Simulation summary

Q: What does AM05 give for Cs3Rb2AuBiSb (R3m) (remark: doubtful: it includes the strain energy of another functional's geometry)?
A: The E_mix (ref. Cs3Rb2AuBi2 and Cs3Rb2AuSb2, both R-3m) is 0.457 meV/atom.